First-principles data

r2SCAN run on BaAg3 (R-3m) finished: mean atoms-in-molecules (AIM) basin volume for Ba = 30.5 Å3, mean atoms-in-molecules (AIM) basin volume for Ag = 26.3 Å3
r2SCAN run on orthorhombic molybdenum gallium germanide MoGaGe (Fdd2, orthorhombic) finished: Ge 4s orbital occupancy per atom = 1.2, barycentre of the filled part of the Ge 4s band referenced to the Fermi energy = -9.00 eV, Ge 4p orbital occupancy per atom = 2.6, barycentre of the filled part of the Ge 4p band referenced to the Fermi energy = -4.15 eV
r2SCAN+U run on monoclinic FeGa2GeO6 (C2/c, monoclinic) finished: formation energy from the elements = -1.95 eV per atom
r2SCAN run on orthorhombic Ca-Al-Sn compound Ca4AlSn3 (Pmm2, orthorhombic) finished: imaginary part of the interband dielectric function at 0.5 eV = 5.9, imaginary part of the interband dielectric function at 0.75 eV = 6.1, imaginary part of the interband dielectric function at 1 eV = 6.8, imaginary part of the interband dielectric function at 1.25 eV = 12, imaginary part of the interband dielectric function at 1.5 eV = 15, imaginary part of the interband dielectric function at 2 eV = 13
r2SCAN run on potarite (PdHg) (P4/mmm) finished: mean atoms-in-molecules (AIM) basin volume for Pd = 16.6 Å3, mean atoms-in-molecules (AIM) basin volume for Hg = 18.4 Å3
r2SCAN+U run on orthorhombic strontium calcium manganese oxide Sr2Ca6Mn8O23 (Pmm2, orthorhombic) finished: net magnetic moment μ = 0.51 μB/atom
r2SCAN run on Y6GeSe3S2 (C2/m) finished: barycentre of the filled part of the Se 4p band referenced to the Fermi energy = -4.91 eV, S 3p orbital occupancy per atom = 4.6, barycentre of the filled part of the S 3p band referenced to the Fermi energy = -5.52 eV
r2SCAN + SOC run on monoclinic indium selenide InSe2 (C2/m, monoclinic) finished: spin-splitting energy ΔE (VB) = 0.00 meV, valence-band spin-splitting coefficient α = 0.00 eV Å, spin splitting of the conduction band = 0.00 meV, CB spin-splitting coefficient α = 0.00 eV Å
r2SCAN run on tetragonal iron nickel zinc carbide FeNi2ZnC (P4/mmm, tetragonal) finished: Zn-site V_zz = 1.58 ×10²¹ V/m², quadrupole asymmetry parameter for zinc = 0.00, magnitude of C_Q(Zn) = 4.66 MHz, frequency of the uppermost Zn NQR line = 1.40 MHz, C-site V_zz = -0.37 ×10²¹ V/m², quadrupole asymmetry parameter for carbon = 0.00
r2SCAN run on orthorhombic Ta-Mo-Mn compound Ta6MoMn5 (Cmmm, orthorhombic) finished: Ta 5d orbital occupancy per atom = 4.0, barycentre of the filled part of the Ta 5d band referenced to the Fermi energy = -2.54 eV, Mo 4d orbital occupancy per atom = 5.5, barycentre of the filled part of the Mo 4d band referenced to the Fermi energy = -2.29 eV, Mn 3d orbital occupancy per atom = 6.0, barycentre of the filled part of the Mn 3d band referenced to the Fermi energy = -1.65 eV
r2SCAN+rVV10 run on triclinic C15H14Br2O4 (P-1, triclinic) finished: C 2p orbital occupancy per atom = 2.7, C 2p-band center vs. VBM (occupied states) = -5.45 eV, H 1s orbital occupancy per atom = 0.7, H 1s-band center vs. VBM (occupied states) = -5.43 eV, O 2p orbital occupancy per atom = 4.4, O 2p-band center vs. VBM (occupied states) = -4.40 eV
r2SCAN+rVV10 run on monoclinic copper titanium selenide Cu2TiSe3 (P21/m, monoclinic) finished: hole effective mass along [010] = 0.35 m0, m_h* (19° from a) = 21 m0, effective hole mass along a direction tilted 19° from the normal to the a–b plane = 30 m0